Computed values

Compound  Symmetry  Case  Method  Remark  Result
rhodium metal  Fm-3m  freestanding [111]-oriented nanowire, 0.43 nm in diameter,, 7 atoms/cell, 300 K, I ∥ wire axis  PBEsol on rescaled r2SCAN geometries  not checked against measurements; functionals differ widely on its moments; a lower magnetic state may have been missed  conductance in the ballistic limit (Fermi energy shifted by -0.2 eV) 2.71 G₀; conductance in the ballistic limit (Fermi energy shifted by -0.1 eV) 0.992 G₀; conductance in the ballistic limit (Fermi energy shifted by +0.1 eV) 1.46 G₀; conductance in the ballistic limit (Fermi energy shifted by +0.2 eV) 1.33 G₀
gaseous Ru(SiH3)Cl(CO)3  -  -  ωB97X-D3(BJ)  -  electric dipole moment 2.77 D
the reaction Ta(CH2)* → Ta* + CH2* on Si-terminated TaSi2(10-12)  -  -  harmonic transition-state theory on RPBE//rev-vdW-DF2  the surface itself rearranges; the barrier may be too low, as DFT didn't follow the whole path  log10(k_rev/s⁻¹) at 300 °C, per site at unit coverages 6.1
gas-phase dissociative electron attachment e⁻ + Si(nBu)Cl2 → Si(nBu)Cl + Cl⁻  -  -  PBE0-D3(BJ)//ωB97X-D3(BJ)  not checked against measurements  thermodynamic energy threshold E_thr at 0 K 0.00 eV
the gas-phase dissociative electron attachment e⁻ + Hf(NEtMe)4 → Hf(NEtMe)3 + NEtMe⁻  -  -  r2SCAN-D4//ωB97X-D3(BJ)  not checked against measurements  thermodynamic energy threshold E_thr at 0 K 3.31 eV
beta-silicon nitride  -  P atom occupying a Si lattice site, total spin moment of 0 μB in the -1 charge state and 1 μB in the -2 charge state  HSE06 + one-dimensional multiphonon theory  it has rearranged away from the named sites; one charge is never the lowest (negative U); such values missed their lab check badly, and real capture can be far faster  direct multiphonon electron capture cross-section at 300 K, charge state -1 2.1e-21 cm²; direct multiphonon electron capture cross-section at 150 K, charge state -1 9.2e-24 cm²; direct multiphonon electron capture cross-section at 450 K, charge state -1 4.6e-20 cm²; direct multiphonon electron capture coefficient at 300 K for the defect in charge state -1 2.9e-14 cm³/s; thermal activation energy of σn near 300 K, electron capture at q = -1 0.21 eV
one Sn atom on free-standing monolayer 1T-ZrS2 with two S vacancies, one in each face and as close as they can be  -  -  rev-vdW-DF2 on r2SCAN+rVV10 geometries  the same calculation in r2SCAN+rVV10 missed its lab check; the empty opening is metastable  −ΔE_ads at the most stable site, relative to the free atom 2.87 eV; energy of the lowest-energy site referenced to the adatom on the pristine sheet -0.19 eV
Si0.5Ge0.5(100)-2×1 capped with one H per dimer atom  -  etch step (*Ge)2(*SiH)GeF + HF(g) → (*Ge)(*SiH)GeF2 + *GeH (HF breaking the Ge-Ge back bond), periodic surface cell, 1.22 nm² in area  r2SCAN+rVV10  one random arrangement of the alloy  ZPE correction to Ea (from the adsorbed state) -0.14 eV; ZPVE correction to the saddle-point energy relative to isolated reactants -0.06 eV; zero-point energy change upon adsorption prior to reaction 0.08 eV; zero-point vibrational energy correction to the reaction energy, separated reactants to product 0.00 eV
Mo(110) with a terrace O density of 0.9 per nm²  -  etch step *Mo + *O → MoO(g) (the Mo is an adatom, and takes O from the terrace), periodic surface cell, 1.12 nm² in area  RPBE//r2SCAN+rVV10  not checked against measurements  reaction energy to the adsorbed products, before desorption 0.50 eV
gas-phase reaction AlH2(SiH3) → AlH2 + SiH3  -  -  ωB97M-V//PBE0-D3(BJ)  not checked against measurements  bond dissociation enthalpy at 298 K 296.7 kJ mol⁻¹; ΔG (298 K, 1 bar) 258 kJ mol⁻¹; ΔG (500 K, 1 bar) 232 kJ mol⁻¹; ΔG (700 K, 1 bar) 206 kJ mol⁻¹
gaseous GaF2(CH3)  -  -  ωB97M-V//r2SCAN+rVV10  only r2SCAN+rVV10 has a lab check's verdict  association energy of two monomers per dimer, negative if bound -1.78 eV
silicon  Fd-3m  recoil event initiated on the silicon sublattice, single 20.6 eV recoil along [0.78 0.26 1] in a 144-atom cell at 0 K, 4-fold Si coordination, launched 25° from the vector to a bonded neighbour, initial line of flight passing 0.9 Å from the Si atom 3.7 Å ahead  r2SCAN molecular dynamics  from the last frame, without relaxing  final N_vac(Si) 1; number of displaced atoms remaining (interstitial, off-site or antisite) 1; N_repl (same-species replacements) 0.00; final PKA displacement 0.9 Å
niobium arsenide  I41md  freestanding [100]-oriented nanowire, 0.62 nm in diameter,, Nb3As3 per period, 6 atoms in total  RPBE on rescaled r2SCAN geometries  -  density of states at the Fermi level 0.772 states/(eV atom)
EI fragmentation ReF + e⁻ → F⁺ + Re + 2e⁻ in the gas phase  -  -  CCSD(T)//ωB97X-D3(BJ)  not checked against measurements; includes a large, rough spin-orbit shift; a ground state's spin is unsure  thermodynamic energy threshold E_thr at 0 K 21.63 eV
C substituting for O in a stack of amorphous SiO2 sandwiched between W(110) electrodes, with 1.8 nm⁻² of excess O  -  mixed Si/W site (1 Si, 2 W), 1.2 Å from the electrode's outermost plane at interface 1, 8.8×10¹³ cm⁻²  DFT (r2SCAN)  one site in one model; not checked against measurements  formation energy at the electrode Fermi level, referenced to graphite and molecular O2 3.71 eV
clean RuAl(110)  -  surface Ru atom (bonded to 6 Al and 4 Ru, and to 2 Cl of the adsorbate; 0.2 Å above the adsorbate-free surface's top heavy atom) beside reacted GeCl4 (split into ClGe (on Ru) and 3 × Cl (on Al and Ru)), at a coverage of 1.00/nm²  RPBE ΔSCF on r2SCAN+rVV10 geometries  its lab check passed, but had no case like this; other products may be lower  Ru 3d5/2 chemical shift referenced to the substrate's own Ru 3d5/2 line 0.22 eV
the reactant complex of the gas-phase addition WOF4 + BH3 → WH(BH2O)F4  -  singlet  ωB97X-V  -  length of the extra tungsten-boron bond connecting the two reaction partners 2.62 Å; MBO(W–B) for the additional bond between reactants 1 and 2 0.23; length of the extra fluorine-boron bond connecting the two reaction partners 1.47 Å; MBO(F–B) for the additional bond between reactants 1 and 2 0.73; total Hirshfeld charge of the reactant 1 fragment 0.08 e
aqueous cleavage of the In-O bond of In(OH)2(H2O)-OZn(OH)(H2O)2 (a cluster model of an oxide of In, Ga, Zn or Sn, such as IGZO or ITO) by water  -  hydrolysis in pure H₂O, 3 explicit waters in addition to the reactants  ωB97M-V/C-PCM//B3LYP-D4  this method missed its lab check; includes the metal's uptake of water; the metal may hold too few waters; forms with a further bridge, which can be much lower, were left out  Gibbs energy change ΔG for forming the prereaction complex from the separated reactants at 25 °C -26.3 kJ mol⁻¹; ΔGTS relative to the free reactants for In–O bond scission at 25 °C 21.4 kJ mol⁻¹; free energy of the product complex with respect to the isolated reactants at 25 °C 8.7 kJ mol⁻¹
gaseous InMe(dmae)  -  name: (2-dimethylaminoethoxo)(methyl)indium  ωB97M-V//ωB97X-D3(BJ)  -  cation energy change on optimisation from the neutral molecule's geometry -1.15 eV; energy of the relaxed anion relative to the anion at the neutral geometry -0.52 eV
non-crystalline In–Ga–Zn oxide with [In]:[Ga]:[Zn] = 1:3:2  -  O atom (bonded to 1 In, 1 Ga and 1 Zn; 2.92 Å from the defect) at an O vacancy holding one H (charge +1; as H on metal; the missing O was bonded to 2 In, 1 Ga and 1 Zn; nearest metals Ga at 1.7 Å, In at 2.1 Å, In at 2.6 Å, Zn at 2.6 Å and Ga at 3.7 Å)  LAK on r2SCAN geometries  such values missed their lab check; a learned potential made the glass  ¹⁷O quadrupole coupling constant (C_Q) 4.52 MHz
Al6Re  Cmcm  N in an interstitial position  r2SCAN + defect scattering theory  not checked against measurements; only the initial slope, as a whole at.% may add far less  Δρ0,avg/c in the dilute limit 45.3 μΩ cm per at.%; dρ_0,a/dc (c → 0) 67.1 μΩ cm per at.%; b-axis residual resistivity per atomic percent in the dilute limit 35.3 μΩ cm per at.%; Δρ0,c per at.% in the dilute limit 33.4 μΩ cm per at.%
a-In-Ga-O (cation ratio In:Ga = 3:1)  -  O atom (bonded to 2 In and 1 Ga; 3.59 Å from the defect) at interstitial H (charge -1; as H on metal; nearest metals In at 1.8 Å, In at 2.2 Å, In at 2.5 Å, In at 3.0 Å and In at 3.1 Å)  DFT (r2SCAN)  such values missed their lab check; a learned potential made the glass; usually not the lowest form at this charge  ¹⁷O quadrupole coupling constant (C_Q) 5.75 MHz; electric-field-gradient (EFG) asymmetry η 0.44
titanium disilicide  Fddd  substrate-free layer, 0.64 nm thick, parallel to the (001) plane, cell axes a, b, c in order of increasing length, number of atomic layers: 3  DFT (r2SCAN)  -  separation of atomic planes 1 and 2 from the top after relaxation 2.125 Å; separation of atomic planes 2 and 3 from the top after relaxation 2.166 Å
4H-SiC(000-1), with one H on each top C atom  -  -  HSE06//r2SCAN+rVV10  a thin slab's edges, which may be those of its other face  E_VBM − E_vac -4.45 eV
clean Cu(111) surface  -  bis(ethylcyclopentadienyl)ruthenium adsorbed on a full inhibitor layer of 2,2,6,6-tetramethyl-3,5-heptanedione (enol) (bound by Hthd → C11H19O2* + ½ H2; 1.3 per nm²), less one molecule per cell,, 1.48 nm² slab cell, gas phase at 10 Pa  transition-state theory on rev-vdW-DF2//r2SCAN+rVV10  not checked against measurements; the inhibitors move aside, over an unknown barrier; with estimated vibrations  log10 θ_mol,eq (fractional, non-reactive) at 250 °C -5.5
H2O* → OH* + H* on the Si-terminated tetragonal MoSi2(112) surface  -  -  optB88-vdW//rev-vdW-DF2  not checked against measurements  reaction energy for separately adsorbed reactants and products -1.52 eV
non-crystalline In–Ga–Zn oxide with [In]:[Ga]:[Zn] = 3:1:2  -  hydroxyl's H at interstitial H (charge -1; with two electrons trapped on metals)  LAK on r2SCAN geometries  such values missed their lab check, which had only other elements; a learned potential made the glass; most sites may ionize in a larger cell; some sites aren't minima in HSE06; some sites include a lasting rearrangement of the glass; most sites are probably less stable than at charge +1  absolute ²H quadrupole coupling constant C_Q, averaged over 20 sites 0.250 MHz; minimum magnitude of the ²H quadrupolar coupling constant C_Q over 20 sites 0.139 MHz; ²H nuclear quadrupole coupling constant C_Q (absolute value, maximum over 20 sites) 0.295 MHz; 1σ dispersion in the magnitude of C_Q (e²qQ/h) for ²H over 20 sites 0.034 MHz; site-averaged ²H NMR quadrupolar coupling magnitude C_Q (6 sites whose oxygen is bonded to 2 indium and 1 zinc neighbours) 0.263 MHz; site-averaged ²H NMR quadrupolar coupling magnitude C_Q (3 sites whose oxygen is bonded to 1 indium and 1 gallium neighbours) 0.274 MHz
interstitial O in amorphous Ga-Zn oxide (Ga:Zn = 5:1)  -  at a site where it rests at charge 0 as a peroxide ion, with O bonded to Ga at 1.84 Å, and O bonded to Ga at 1.87 Å, Ga at 1.93 Å, Fermi level at the conduction band minimum, against ½O2  HISS  a learned potential made the glass; not checked against measurements, and a related check on crystals missed; a single hole may be bound too weakly; one site in one model; a lower form of another sort isn't counted  formation energy at charge -1 -0.49 eV
amorphous In-Ga-Zn oxide (In:Ga:Zn = 2:2:1)  -  O atom (bonded to 1 In, 2 Ga and 1 Zn at 1.93 to 2.35 Å), defect-free, quenched sample 1  DFT (r2SCAN)  such values missed their lab check; a learned potential made the glass  ¹⁷O quadrupole coupling constant (C_Q) 4.58 MHz; electric-field-gradient (EFG) asymmetry η 0.57
neutral As atom interacting with a neutral Xe atom in vacuum  -  lowest-energy electronic state found  scalar-relativistic r2SCAN  -  energy of the highest occupied orbital at an internuclear distance of 1.3 Å -3.45 eV; energy of the highest occupied orbital at an internuclear distance of 1.4 Å -3.53 eV; energy of the highest occupied orbital at an internuclear distance of 1.5 Å -3.60 eV; energy of the highest occupied orbital at an internuclear distance of 1.6 Å -3.67 eV; energy of the highest occupied orbital at an internuclear distance of 1.8 Å -3.78 eV; energy of the highest occupied orbital at an internuclear distance of 2 Å -3.88 eV
Bi_i in amorphous Al2O3  -  q = +2, midgap Fermi level, mean over the most stable site in each supercell  HSE06 on r2SCAN geometries  not checked against measurements; a learned potential made the glass  E_sol vs. isolated Bi atom 0.66 eV
H2O2 + Ge(OH)(SiH3)3 → H2O + Ge(OH)(SiH3)2(OSiH3) (in water)  -  1 mol dm⁻³ in pure water, undissociated forms, no explicit solvent  ωB97M-V/C-PCM//B3LYP-D4  checked against only a few measurements  ΔrG(25 °C) -440.9 kJ mol⁻¹